Computed values

Compound & Space group & System & Theory & Result & experiment \\
\hline
YNi2SiGe & P4/nmm & 1 + 1 superlattice & r²SCAN & crystal density 6.721 g/cm3; ⟨d$_{NN}$⟩ 2.473 Å; lattice constant a 3.967 Å; unit-cell parameter c 9.639 Å; mean bond length at the Ge site for 4-fold coordination 2.367 Å; mean bond length at the Si site for 4-fold coordination 2.294 Å & - \\
Ag4SSe4Si2Te & Cm, no. 8 & 1/1 SL & HSE & crystal density 5.271 g/cm3; ⟨d$_{NN}$⟩ 2.388 Å; lattice constant a 7.345 Å; length of lattice vector b 12.33 Å; unit-cell parameter c 6.711 Å; cell angle beta (conventional cell) 93.14 ° & - \\
Au$_2$PdCuPt$_2$Ti$_2$ & #115 & 1 + 1 superlattice & r²SCAN & crystal density 14.30 g/cm3; ⟨d$_{NN}$⟩ 2.753 Å; lattice constant a 3.931 Å; unit-cell parameter c 7.889 Å; mean bond length at the Pd site for 12-fold coordination 2.785 Å; mean bond length at the Cu site for 12-fold coordination 2.781 Å & - \\
GaAl & #12 & 4 + 4 superlattice & r²SCAN & crystal density 4.542 g/cm3; ⟨d$_{NN}$⟩ 2.711 Å; lattice constant a 8.359 Å; length of lattice vector b 2.807 Å; unit-cell parameter c 12.05 Å; cell angle beta (conventional cell) 90.12 ° & - \\
W$_2$B & #60 & - & r²SCAN & crystal density 16.04 g/cm3; ⟨d$_{NN}$⟩ 2.145 Å; lattice constant a 4.746 Å; length of lattice vector b 6.148 Å; unit-cell parameter c 5.373 Å; mean bond length at the B site for 6-fold coordination 2.161 Å & W2B (tetragonal, I4/mcm): density 17.09 g/cm³ (theoretical density) \\
Sn$_2$Zr$_2$S$_4$Se$_3$Te & #156 & 2 + 2 superlattice & r2SCAN+D3(BJ) & crystal density 5.043 g/cm3; ⟨d$_{NN}$⟩ 2.646 Å; lattice constant a 3.758 Å; unit-cell parameter c 24.57 Å; mean bond length at the Sn site for 6-fold coordination 2.695 Å; mean bond length at the Zr site for 6-fold coordination 2.634 Å & - \\
Nb5RuSiGe & Pmm2 & 1 + 1 superlattice & r²SCAN & crystal density 8.597 g/cm3; ⟨d$_{NN}$⟩ 2.580 Å; lattice constant a 5.050 Å; length of lattice vector b 5.062 Å; unit-cell parameter c 5.034 Å; mean bond length at the Ge site for 12-fold coordination 2.827 Å & - \\
Ni$_4$Pt$_2$FeMn & #115 & 2 + 2 superlattice & r²SCAN & crystal density 12.25 g/cm3; ⟨d$_{NN}$⟩ 2.586 Å; lattice constant a 3.690 Å; unit-cell parameter c 14.65 Å; mean bond length at the Fe site for 12-fold coordination 2.589 Å; mean bond length at the Mn site for 12-fold coordination 2.617 Å & - \\
WMnP$_2$ & #194 & - & GGA-PBEsol & crystal density 9.473 g/cm3; ⟨d$_{NN}$⟩ 2.334 Å; lattice constant a 3.209 Å; unit-cell parameter c 11.82 Å; mean bond length at the Mn site for 6-fold coordination 2.296 Å & - \\
NbZrBa$_2$O$_6$ & #51 & 2 + 2 superlattice & r²SCAN & crystal density 6.431 g/cm3; ⟨d$_{NN}$⟩ 2.231 Å; lattice constant a 5.870 Å; length of lattice vector b 4.157 Å; unit-cell parameter c 11.74 Å; mean bond length at the Zr site for 6-fold coordination 2.098 Å & - \\
Mo & - & - & r²SCAN & crystal density 10.19 g/cm3; ⟨d$_{NN}$⟩ 2.729 Å; lattice constant a 3.151 Å; mean bond length at the Mo site for 8-fold coordination 2.729 Å & density 10.2 g/cm³ (bc cubic, 293 K), a = 3.15 Å (bcc, 298 K) \\
4H-GeC & - & - & HSE & crystal density 5.943 g/cm3; ⟨d$_{NN}$⟩ 1.971 Å; lattice constant a 3.218 Å; unit-cell parameter c 10.55 Å; mean bond length at the Ge site for 4-fold coordination 1.973 Å & - \\
SnPt$_2$GeO$_2$ & #7 & 2 + 2 superlattice & HSE & crystal density 11.37 g/cm3; ⟨d$_{NN}$⟩ 2.035 Å; lattice constant a 11.27 Å; length of lattice vector b 5.655 Å; unit-cell parameter c 5.622 Å; cell angle beta (conventional cell) 90.00 ° & - \\
UAsSe & #129 & - & GGA-PBEsol & crystal density 10.38 g/cm3; ⟨d$_{NN}$⟩ 2.829 Å; lattice constant a 3.918 Å; unit-cell parameter c 8.169 Å; mean bond length at the As site for 8-fold coordination 2.881 Å & density 9.831 g/cm³ (PbFCl type, X-ray diffraction), a = 3.962, c = 8.422 Å (ZrSiS type) \\
YLaC$_4$ & #129 & 2 + 2 superlattice & GGA-PBEsol & crystal density 5.074 g/cm3; ⟨d$_{NN}$⟩ 1.704 Å; lattice constant a 3.773 Å; unit-cell parameter c 12.68 Å; mean bond length at the Y site for 10-fold coordination 2.684 Å; mean bond length at the La site for 10-fold coordination 2.721 Å & - \\
MoTaC$_2$ & #187 & 2 + 2 superlattice & r²SCAN & crystal density 11.42 g/cm3; ⟨d$_{NN}$⟩ 2.211 Å; lattice constant a 2.977 Å; unit-cell parameter c 11.40 Å; mean bond length at the Mo site for 6-fold coordination 2.203 Å; mean bond length at the Ta site for 6-fold coordination 2.264 Å & - \\